DFT results

Task: estimate the DFT-LDA result for Sc6FeZn5 (Immm).
Answer: N(E) within ~0.4 eV of E_F 0.741 states/eV per atom

Task: estimate the HSE result for Ca3NbFe2S9 (P-3m1).
Answer: N(E) within ~0.4 eV of E_F 0.253 states/eV per atom, electron spin polarization in an energy window around E_F -7.94 % and largest local magnetic moment (spin contribution) 3.822 Bohr magnetons

Q: What does HSE06+D3(BJ) give for C12H12Cl4AgN2 (P-1) (remark: doubtful: a missing or small moment may come from starting with too little spin, or none)?
A: The N(E) within ~0.4 eV of E_F is 0.078 states/eV per atom.

Task: estimate the GGA-PBEsol result for Ag8Bi2Sb (C2/m).
Answer: N(E) within ~0.4 eV of E_F 0.291 states/eV per atom